Q: What does transition-state theory on r²SCAN+rVV10 give for the reaction OH* + nPrCOOH → C4H7O2* + H2O (nPrCOOH = butanoic acid) on amorphous HfO$_{2}$ with 6.7 OH/nm² (supercell area 1.19 nm², p$_{gas}$ = 10 Pa) (remark: not checked against measurements; an upper limit; one patch of a glass that a learned potential made; other bonds change too; with estimated vibrations)?
A: The −k$_{B}$ d ln k$_{des}$/d(1/T) of the gaseous product at 250 °C is 1.14 eV, the log10 of the product desorption prefactor in s⁻¹ (250 °C) is 16.3 and the log10 k$_{des}$ (k$_{des}$ in s⁻¹) for the gaseous product at 250 °C is 5.3.

Task: estimate the transition-state theory on ωB97M-V//r²SCAN+rVV10 result for the reaction [C4H11O2Si]* + Ru(tmm)(CO)3 → [C4H11O2Si]Ru(tmm)(CO)2* + CO (Ru(tmm)(CO)3 = tricarbonyl(trimethylenemethane)ruthenium) at a full inhibitor layer of butyltrihydroxysilane (bound by Si(nBu)(OH)3 + H* → SiC4H11O2* + H2O; 2.8 per nm²) on amorphous SiO$_{2}$ with 4.1 OH/nm² (supercell area 1.45 nm², p$_{gas}$ = 10 Pa) (remark: not checked against measurements; one patch of a glass that a learned potential made; the separated products may be too high; the slab has a lower form; with estimated vibrations).
Answer: −k$_{B}$ d ln k$_{des}$/d(1/T) of the gaseous product at 250 °C 0.27 eV and log10 k$_{des}$ (k$_{des}$ in s⁻¹) for the gaseous product at 250 °C 12.5

Q: What does transition-state theory on optB88-vdW//r²SCAN+rVV10 give for the reaction [C6H5S]* + MoO2Cl2 → Cl* + [C6H5S]MoO2Cl at a full inhibitor layer of benzenethiol (bound by PhSH + OH* → C6H5S* + H2O; 2.7 per nm²) on amorphous Al$_{2}$O$_{3}$ with 7.2 OH/nm² (supercell area 1.11 nm², p$_{gas}$ = 10 Pa) (remark: not checked against measurements; one patch of a glass that a learned potential made; the slab has a lower form; with estimated vibrations)?
A: The −k$_{B}$ d ln k$_{des}$/d(1/T) of the gaseous product at 400 °C is 1.20 eV and the log10 k$_{des}$ (k$_{des}$ in s⁻¹) for the gaseous product at 400 °C is 9.3.

Q: What does transition-state theory on ωB97M-V//r²SCAN+rVV10 give for the reaction OH* + aniline → NHPh* + H2O on hydroxylated m-ZrO$_{2}$($\bar{1}$11) slab carrying 4.5 bridging OH per nm² (supercell area 1.33 nm², p$_{gas}$ = 10 Pa) (remark: not checked against measurements)?
A: The −k$_{B}$ d ln k$_{des}$/d(1/T) of the gaseous product at 250 °C is 1.14 eV and the log10 k$_{des}$ (k$_{des}$ in s⁻¹) for the gaseous product at 250 °C is 5.9.

Task: estimate the transition-state theory on HSE06-D3(BJ)//r²SCAN+rVV10 result for the reaction O-H* + Hf(NMe2)4 → O-Hf(NMe2)3* + HNMe2 (Hf(NMe2)4 = tetrakis(dimethylamido)hafnium) at a full inhibitor layer of butanethiol (bound by BuSH + OH* → C4H9S* + H2O; 3.1 per nm²), less one molecule per cell, on amorphous Ta$_{2}$O$_{5}$ with 4.7 OH/nm² (supercell area 1.27 nm², p$_{gas}$ = 10 Pa) (remark: not checked against measurements; an upper limit; one patch of a glass that a learned potential made; other bonds change too; the slab has a lower form; with estimated vibrations).
Answer: −k$_{B}$ d ln k$_{des}$/d(1/T) of the gaseous product at 250 °C 1.46 eV and log10 k$_{des}$ (k$_{des}$ in s⁻¹) for the gaseous product at 250 °C 4.2

Q: What does transition-state theory on r²SCAN+rVV10 give for the reaction O-H* + MoCl5 → O-MoCl4* + HCl on Cu$_{2}$O(100) with bridging OH at an areal density of 5.6/nm², standing in for copper's native oxide (supercell area 1.43 nm², p$_{gas}$ = 10 Pa) (remark: not checked against measurements)?
A: The −k$_{B}$ d ln k$_{des}$/d(1/T) of the gaseous product at 250 °C is 0.42 eV, the log10 of the product desorption prefactor in s⁻¹ (250 °C) is 15.6 and the log10 k$_{des}$ (k$_{des}$ in s⁻¹) for the gaseous product at 250 °C is 11.6.

Q: What does transition-state theory on rev-vdW-DF2//r²SCAN+rVV10 give for the reaction C6H6N* + H2O → aniline + OH* at a full inhibitor layer of aniline (bound by aniline → C6H6N* + ½ H2; 2.0 per nm²) on Co (0001), bare (supercell area 1.47 nm², p$_{gas}$ = 10 Pa) (remark: r2SCAN+rVV10 missed its lab check on layers' densities and losses; the reference surface isn't in its lowest form; with estimated vibrations)?
A: The −k$_{B}$ d ln k$_{des}$/d(1/T) of the gaseous product at 250 °C is 1.34 eV and the log10 k$_{des}$ (k$_{des}$ in s⁻¹) for the gaseous product at 250 °C is 6.1.

Task: estimate the transition-state theory on ωB97M-V//r²SCAN+rVV10 result for the reaction O-H* + MoOF4 → O-MoOF3* + HF on amorphous TiO$_{2}$ with 4.1 OH/nm² (supercell area 1.46 nm², p$_{gas}$ = 10 Pa) (remark: not checked against measurements; one patch of a glass that a learned potential made).
Answer: −k$_{B}$ d ln k$_{des}$/d(1/T) of the gaseous product at 250 °C 0.39 eV and log10 k$_{des}$ (k$_{des}$ in s⁻¹) for the gaseous product at 250 °C 12.3

Q: What does transition-state theory on ωB97M-V//r²SCAN+rVV10 give for the reaction N-H* + MoOF4 → N-MoOF3* + HF on AlN(0001) with three NH$_{2}$ and one NH$_{3}$ per four surface Al atoms (supercell area 1.00 nm², p$_{gas}$ = 10 Pa) (remark: not checked against measurements; other bonds change too; the polar slab has an unscreened field; with estimated vibrations)?
A: The −k$_{B}$ d ln k$_{des}$/d(1/T) of the gaseous product at 250 °C is 0.59 eV and the log10 k$_{des}$ (k$_{des}$ in s⁻¹) for the gaseous product at 250 °C is 9.6.

Task: estimate the transition-state theory on optB88-vdW//r²SCAN+rVV10 result for the reaction N-H* + Hf(NMe2)4 → N-Hf(NMe2)3* + HNMe2 (Hf(NMe2)4 = tetrakis(dimethylamido)hafnium) on amorphous Si$_{3}$N$_{4}$ with F and NH surface densities of 4.3 and 4.3 nm⁻², respectively (supercell area 1.16 nm², p$_{gas}$ = 10 Pa) (remark: not checked against measurements; its edge-sharing tetrahedra may be unusually reactive; one patch of a glass that a learned potential made; the slab has a lower form; with estimated vibrations).
Answer: −k$_{B}$ d ln k$_{des}$/d(1/T) of the gaseous product at 250 °C 0.85 eV and log10 k$_{des}$ (k$_{des}$ in s⁻¹) for the gaseous product at 250 °C 9.4

Task: estimate the transition-state theory on optB88-vdW//r²SCAN+rVV10 result for the reaction O-H* + Hf(NMe2)4 → O-Hf(NMe2)3* + HNMe2 (Hf(NMe2)4 = tetrakis(dimethylamido)hafnium) at a full inhibitor layer of aniline (bound by aniline + OH* → C6H6N* + H2O; 2.7 per nm²) on amorphous MoO$_{3}$, OH coverage 4.1 nm⁻² (native MoOx model) (supercell area 1.46 nm², p$_{gas}$ = 10 Pa) (remark: not checked against measurements; a structure isn't fully relaxed; one patch of a glass that a learned potential made; with estimated vibrations).
Answer: −k$_{B}$ d ln k$_{des}$/d(1/T) of the gaseous product at 250 °C 0.89 eV and log10 k$_{des}$ (k$_{des}$ in s⁻¹) for the gaseous product at 250 °C 10.1

Task: estimate the transition-state theory on rev-vdW-DF2//r²SCAN+rVV10 result for the reaction F* + BuSH → SBu* + HF (BuSH = butanethiol) on TiN(111), with a full layer of F in the places of the next N (0.93 nm² cell, gas at 10 Pa) (remark: not checked against measurements).
Answer: −k$_{B}$ d ln k$_{des}$/d(1/T) of the gaseous product at 250 °C 0.21 eV and log10 k$_{des}$ (k$_{des}$ in s⁻¹) for the gaseous product at 250 °C 12.7

Task: estimate the transition-state theory on optB88-vdW//r²SCAN+rVV10 result for the reaction O-H* + Hf(NMe2)4 → O-Hf(NMe2)3* + HNMe2 (Hf(NMe2)4 = tetrakis(dimethylamido)hafnium) at a full inhibitor layer of (dimethylamino)trimethylsilane (bound by SiMe3(NMe2) + H* → SiC3H9* + C2H7N; 2.5 per nm²) on Ru(0001) surface covered by disordered RuO$_{2}$ with 3.8 OH/nm² (Ru native-oxide model) (supercell area 1.57 nm², p$_{gas}$ = 10 Pa) (remark: not checked against measurements; a surface atom is drawn up, over an unknown barrier; its electronic state is in doubt; one patch of a glass that a learned potential made; the separated products may be too high; with estimated vibrations).
Answer: −k$_{B}$ d ln k$_{des}$/d(1/T) of the gaseous product at 250 °C 0.68 eV and log10 k$_{des}$ (k$_{des}$ in s⁻¹) for the gaseous product at 250 °C 12.1

Q: What does transition-state theory on optB88-vdW//r²SCAN+rVV10 give for the reaction O-H* + MoOCl4 → O-MoOCl3* + HCl on amorphous Si$_{2}$N$_{2}$O (1.7 NH$_{2}$/nm², 3.4 OH/nm², 3.4 NH/nm²) (supercell area 1.18 nm², p$_{gas}$ = 10 Pa) (remark: not checked against measurements; its edge-sharing tetrahedra may be unusually reactive; one patch of a glass that a learned potential made; the adsorbed by-product has given its proton to another atom; the slab has a lower form)?
A: The −k$_{B}$ d ln k$_{des}$/d(1/T) of the gaseous product at 250 °C is 0.49 eV and the log10 k$_{des}$ (k$_{des}$ in s⁻¹) for the gaseous product at 250 °C is 11.9.

Task: estimate the transition-state theory on rev-vdW-DF2//r²SCAN+rVV10 result for the reaction [C2H5O]* + Ru(tmm)(CO)3 → [C2H5O]Ru(tmm)(CO)2* + CO (Ru(tmm)(CO)3 = tricarbonyl(trimethylenemethane)ruthenium) at a full inhibitor layer of ethanol (bound by EtOH → C2H5O* + ½ H2; 5.7 per nm²), less one molecule per cell, on Ru (0001), bare (supercell area 1.57 nm², p$_{gas}$ = 10 Pa) (remark: not checked against measurements; with estimated vibrations).
Answer: −k$_{B}$ d ln k$_{des}$/d(1/T) of the gaseous product at 250 °C 0.42 eV and log10 k$_{des}$ (k$_{des}$ in s⁻¹) for the gaseous product at 250 °C 10.6